DFT results

| Compound | Symmetry | Method | Drude plasma frequency [eV] | Fermi velocity v<sub>F</sub> (rms) [×10⁵ m/s] | ρ<sub>0λ</sub> product [×10⁻¹⁶ Ω m²] | Lowest free-carrier plasma energy [eV] | ħω_p (max) [eV] | Electrical resistivity times electron mean free path (ρ·λ) for transport along the best axis [×10⁻¹⁶ Ω m²] |
|---|---|---|---|---|---|---|---|---|
| In<sub>4</sub>IrBa | Pmma | r²SCAN | 3.34 | 6.26 | 28.9 | 2.79 | 4.00 | 20.8 |
| Zr9Mo4O3 | P63/mmc | r²SCAN | 1.88 | 1.94 | 29.0 | 1.53 | 2.42 | 18.5 |
| NiPu<sub>2</sub>Sb<sub>4</sub> | P-4m2 | r2SCAN+rVV10 | 2.05 | 2.72 | 43.8 | 0.78 | 2.45 | 32.5 |
| Pt<sub>2</sub>Mg<sub>4</sub>CaSr | Amm2 | r²SCAN | 4.28 | 5.42 | 17.2 | 3.24 | 5.44 | 12.6 |